First-principles data

formula & space group & case & theory & remark & result \\
\hline
SnGeSi & Imm2 & - & MACE-MPA-0 (machine-learned potential) & - & mean atomic volume 26 Å3/atom \\
ordered MgSe$_{0.75}$Te$_{0.25}$ & Cm & - & DFT-LDA & doubtful & hole eff. mass (directional harmonic avg.) 0.680 m0 \\
MnBi & P63/mmc & (11-20) surface, 8.3 Å film & DFT-LDA & - & surface energy per unit area 1.0 J m⁻² \\
MgZn$_{5}$S$_{6}$ & P3m1 & Ga$_\text{Zn}$ (site 4 of 5), 6.67% Ga substitution & DFT (PBEsol) & doubtful: the moment doesn't fit the electron count, so bands are partly filled on this k-mesh & total spin moment per cell 0.875 Bohr magnetons; highest spin moment of any atom 0.185 Bohr magnetons \\